Compound, Space group, Functional, Remark, Result
Sr2IrZn6, P-3m1, DFT-r2SCAN, -, optical absorption per unit volume of a small spherical particle in water between 400 and 700 nm 18 μm²/μm³; optical absorption per unit volume of a small spherical particle in water between 700 and 1350 nm 5.0 μm²/μm³
triclinic ZnP, P-1, DFT-HSE06, -, "theoretical smallest direct band-gap energy Eg,dir 0.30 eV; theoretical band-gap energy (incl. SOC) 0.24 eV; theoretical direct gap Eg,dir with spin-orbit coupling included 0.30 eV"
IrV3Te8, C2/m, DFT-HSE06, -, theoretical Eg 0.00 eV
tetragonal Cu9SrSi2, I41/amd, DFT-r2SCAN, -, shortest Cu–Si bond length 2.38 Å; shortest Sr–Cu bond length 3.18 Å
triclinic C12H10BiCl3N2, P-1, r²SCAN+rVV10, -, volume per atom 12.0 Å^3/atom
Mg14CoFeO16, Pmmm, DFT-r2SCAN, -, average cobalt spin moment with its induced spin polarisation included 2.9 μB; average iron spin moment with its induced spin polarisation included 3.89 μB
rhombohedral PbAg6Cl8, R-3, DFT-r2SCAN, -, distance to the convex hull 31 meV per atom; cohesive energy Ec 2.79 eV/atom; ρ 5.25 g/cc; E_form (SOC) -0.738 eV/atom
cubic ZnNi6Y12, Im-3, DFT-r2SCAN, -, Y-4d N(EF) per eV per Y atom 1.06; Ni-3d N(EF) per eV per Ni atom 0.45; Zn-3d N(EF) per eV per Zn atom 0.005
monoclinic PuCuRbTe2Se, P21/m, r²SCAN+rVV10, -, avg. Bader vol. (Rb) 28.7 Å^3; avg. Bader vol. (Cu) 15.5 Å^3; avg. Bader vol. (Pu) 21.2 Å^3; avg. Bader vol. (Te) 42.9 Å^3; avg. Bader vol. (Se) 36.9 Å^3
rhombohedral Co2MgF6, R3, r²SCAN+U, -, Mg-site Vzz 0.38 ×10²¹ V/m²; electric field gradient asymmetry η at the magnesium nucleus 0.00; magnitude of e²qQ/h at the Mg site 1.85 MHz; position of the highest-frequency peak in the magnesium NQR spectrum 0.555 MHz
tetragonal Mg3La2, P4/mmm, DFT-r2SCAN, -, product of resistivity and electron mean free path along the least favourable axis 34.7 ×10⁻¹⁶ Ω m²; transport spin polarization Pt 3 %
tetragonal Cu2LuSi2, I4/mmm, DFT-r2SCAN, -, wavelength of the reflectance dip 510 nm; reflectivity at the dip 43 %
hexagonal InRhLa, P-62m, DFT-r2SCAN, -, elastic modulus c11 112 GPa; elastic modulus c12 77.2 GPa; elastic modulus c13 78.3 GPa; elastic modulus c33 124 GPa; elastic modulus c44 39.5 GPa
NH4LiSO4, Pna21, DFT-r2SCAN, -, 2p-projected electron count per N site in the occupied bands 4.2; centre of gravity of the occupied N 2p states with respect to the top of the valence band -7.01 eV; 1s-projected electron count per H site in the occupied bands 0.5; centre of gravity of the occupied H 1s states with respect to the top of the valence band -7.16 eV; 3p-projected electron count per S site in the occupied bands 1.2; centre of gravity of the occupied S 3p states with respect to the top of the valence band -5.79 eV
orthorhombic Cu3PdY2, Pmm2, DFT-r2SCAN, "metallic, and in good metals electrons carry most of the heat", B/G 4.51; longitudinal speed of sound 4.13 km s⁻¹; transverse sound velocity 1.71 km s⁻¹; vm 1.93 km s⁻¹; θ_Debye 217 K; lower limit of lattice thermal conductivity 0.60 W/m·K
Zr4GaGe, I422, DFT-r2SCAN, -, CIELAB lightness L* 75; CIELAB red-green coordinate a* 2; colour coordinate b* -1; chroma in the CIE L*a*b* colour space 2
tetragonal W8V, I4/mmm, DFT-r2SCAN, -, DOS at the Fermi level 0.35 per eV per atom
orthorhombic IrMg2P, Amm2, DFT-r2SCAN, -, volume per atom 17.3 Å^3/atom
monoclinic NpIn2I4Br2, C2/m, r²SCAN+rVV10, -, electron effective mass mn* (density of states) 6.6 m_e; Nc at 300 K 4.3e+20 cm⁻³; gap to the next-higher conduction band in the same spin channel 0.00 eV; E_CBM(opposite spin) − E_CBM 0.74 eV; hole eff. mass 1.3 m_e; hole DOS effective mass 1.3 m_e
tetragonal CuPd3Ni2, P4/mmm, DFT-r2SCAN, -, optical absorption per unit volume of a small spherical particle in water between 400 and 700 nm 17 μm²/μm³; optical absorption per unit volume of a small spherical particle in water between 700 and 1350 nm 3.5 μm²/μm³
monoclinic WTiAgO6, C2/c, DFT-r2SCAN, -, ΔE to next VB (same spin) 0.08 eV
CsAcSnS4, P21/m, r²SCAN + spin-orbit coupling, -, energy separation of the spin-split valence bands 0.00 meV; spin-splitting parameter α of the valence band 0.00 eV Å; spin splitting of the conduction band 0.00 meV; conduction-band spin-splitting coefficient α 0.00 eV Å
triclinic Np2RbCl8, P-1, r²SCAN+U, -, Np-6d N(EF) per eV per Np atom 0.026; Np-5f N(EF) per eV per Np atom 2.22; Cl-3p N(EF) per eV per Cl atom 0.051
tetragonal Ir5Ti4Zr, P4/mmm, DFT-r2SCAN, -, real part of the dielectric constant at a wavelength of 633 nm 17; dielectric loss factor ε″ at 633 nm wavelength 27
monoclinic Bi2Pt2Ba, P21/m, r²SCAN+rVV10, -, bare plasma frequency ωpl 3.82 eV; root mean square (RMS) electron velocity on the Fermi surface 5.40 ×10⁵ m/s; electrical resistivity times electron MFP 19.3 ×10⁻¹⁶ Ω m²; lowest plasma frequency ωp 2.54 eV; max. plasma freq. 4.32 eV; resistivity–mean free path product along the best axis 14.9 ×10⁻¹⁶ Ω m²
hexagonal PdCoRe6, P-6m2, DFT-r2SCAN, -, net magnetization 0.023 T; spin polarization at the Fermi level -25 %
cubic Cu13La, Fm-3c, DFT-r2SCAN, -, La-site Vzz 0.00 ×10²¹ V/m²
orthorhombic HfP2, Pnma, DFT-r2SCAN, -, mean imaginary part of the interband dielectric function from 800 to 2500 nm 24
tetragonal Co5Mg2SiB2, P4/mbm, DFT-r2SCAN, -, optical absorption per unit volume of a small spherical particle in water between 400 and 700 nm 18 μm²/μm³; optical absorption per unit volume of a small spherical particle in water between 700 and 1350 nm 5.7 μm²/μm³
In4Ga5Sn2, P2/m, DFT-r2SCAN, -, 4p-projected electron count per Ga site in the occupied bands 2.0; mean energy of the filled gallium 4p states measured from the Fermi level -3.85 eV; 5s-projected electron count per Sn site in the occupied bands 1.5; mean energy of the filled tin 5s states measured from the Fermi level -6.62 eV; 5p-projected electron count per Sn site in the occupied bands 2.3; mean energy of the filled tin 5p states measured from the Fermi level -3.07 eV
tetragonal BiRuAsO, P4/nmm, DFT-r2SCAN, -, CIELAB lightness L* 74; CIELAB red-green coordinate a* -1; colour coordinate b* 4; chroma in the CIE L*a*b* colour space 4
trigonal K2S2O6, P321, DFT-r2SCAN, -, 3p-projected electron count per K site in the occupied bands 6.0; centre of gravity of the occupied K 3p states with respect to the top of the valence band -10.83 eV; 3p-projected electron count per S site in the occupied bands 1.8; centre of gravity of the occupied S 3p states with respect to the top of the valence band -6.25 eV; 2p-projected electron count per O site in the occupied bands 4.9; centre of gravity of the occupied O 2p states with respect to the top of the valence band -2.66 eV